DFT results

According to optPBE-vdW, a neutral Ba vacancy (site 2 of 2) in Ba2NiGe (space group R3m) (28-atom cell) has a D(E) averaged from about 0.4 eV below to about 0.4 eV above EF of 0.921 states/eV per atom.

At the DFT (PBEsol) level, Ru_{Ge} in chalcopyrite cadmium germanium arsenide (1/8 substitution) shows a calculated electronic gap between occupied and empty levels of 0.034 eV.

At the BLYP level, neutral Al_{Co} in tetragonal CoAl5 (space group I4/mcm) (24-atom supercell) shows a D(E) averaged from about 0.4 eV below to about 0.4 eV above EF of 0.337 states/eV per atom.

According to r2SCAN+D3(BJ)-ATM, neutral Ge_{i} in monoclinic Ba9Ge4O (space group C2/m) (28-atom supercell, referenced to the pure elements) has a formation energy E_f of -0.13 eV.

According to optPBE-vdW, a monoclinic Mn2Pd3Au6(001) slab (space group C2/m) (film 9.8 angstroms in thickness) has a work function of 5.11 eV.

At the HSE06 hybrid DFT level, PdAs2 (space group Pa-3) (remark: doubtful: it includes the strain energy of another functional's geometry) shows a heat of formation of -0.43 eV atom⁻¹.

At the rVV10 level, a sheet of TiS2 (space group P63mc) (5 layers) (remark: doubtful: the gap is so narrow that the bands may be crossed or inverted) shows a calculated smallest valence-to-conduction band gap at the same k-point of 0.390 eV.

At the r2SCAN meta-GGA level, a monoclinic TaTe2Br2(110) slab (space group C2/m) (film 11.1 angstroms in thickness) shows a D(E) averaged from about 0.2 eV below to about 0.2 eV above EF of 0.436 states/eV per atom.

According to PBEsol+D3, the (100) surface of CuCd2InS4 (space group I-42m) (14.1 Å film) (remark: doubtful: it includes the strain energy of another functional's geometry) has a surface energy per unit area of 1.22 J/m².

At the r2SCAN meta-GGA level, neutral v_{As} in orthorhombic CsNa2As (space group Pmmn) (32-atom supercell) shows a net spin magnetic moment per cell of 0.998 Bohr magnetons and a maximum site-projected spin moment of 0.046 Bohr magnetons.

At the TASK level, a (110) film of Rb2TeO2F4 (~10 Å thick ({10-10} of the parent hexagonal lattice)) shows an IP of 5.98 eV.

At the optB86b-vdW level, an AlB2-type molybdenum diboride(11-20) slab (film 6.0 angstroms in thickness) shows a work function of 5.47 eV.

At the HSE12s level, an orthorhombic CaBi2O4(010) slab (space group Fdd2) (film 8.9 angstroms in thickness) shows a calculated Eg of 3.34 eV.

According to r2SCAN meta-GGA, Ga_{Au} in cubic BaAu4Bi (space group F-43m) (1/16 substitution) has a unit cell dimension a of 8.224 Å, an average of the 6 shortest interatomic distances from the doping site of 2.789 Å and a ΔV/V (per-atom volumes) of 0.329 %.

At the DFT (PBEsol) level, a tetragonal K2LiScCl6(100) slab (space group I4/m) (film 3.4 angstroms in thickness) shows a surface energy per unit area of 0.34 J/m².

According to PBEsol+U, the (010) surface of SnTiO3 (space group P21/m) (7.5 Å film) (remark: doubtful: it includes the strain energy of another functional's geometry) has a surface energy per unit area of 0.63 J/m².